First-principles data

TASK predicts that an O vacancy with added 2 F near the interface of amorphous SiO2 on amorphous InGaZnO4 (0.3 Å into the amorphous SiO2 from interface 1) (remark: one site in one model; one charge is only metastable; involves a charge at which the stack's own anions bond to each other; the same calculation in HSE06 missed its lab check) has an ε(+2/+1) − E_VBM, a-InGaZnO4 of -1.11 eV.